Computed values

Calculations on tetragonal Ga₂NSb (P-4m2) with DFT (r2SCAN) (remark: doubtful) yield a density of electronic states g(E) within roughly 0.2 eV on either side of the Fermi level of 0.326 states/eV per atom.
With DFT (PBE), we obtain for cubic AlNb₆Sb (Pm-3) (ε_[111] = +0.5%, uniaxial) a density of electronic states g(E) within roughly 0.2 eV on either side of the Fermi level of 1.386 states/eV per atom, a strain-induced change in total energy of 0.092 meV per atom and a uniaxial stress (+ tensile, − compressive) of 0.501 GPa.